Calculated properties

PBEsol ΔSCF on r²SCAN+rVV10 geometries run on ZrO₂(1̄11) (monoclinic, hydroxylated, bridging OH at 4.5 nm⁻²), surface Zr atom (bonded to 6 O, and to N of the adsorbate; 1.3 Å below the adsorbate-free surface's top heavy atom) beside intact adsorbed BuNH2, adsorbed at an areal density of 0.75/nm² (remark: its lab check passed, but had no case like this; its calibration, in a metal, may not carry over; a bond of the surface opens; less sure for a transition metal in a compound) finished: binding energy E_b of the zirconium 3d5/2 level with respect to the vacuum level of the surface without adsorbates (calibrated to one measured line) = 185.96 eV